Simulation summary

Within r2SCAN, vacant O site in amorphous In–Ga–Zn oxide (In:Ga:Zn = 1:3:2) (mean over O sites bonded to 2 Ga + 2 Zn) (remark: a learned potential made the glass; not checked against measurements) is found to have an energy relative to the average O site (charge +2) of -0.17 eV.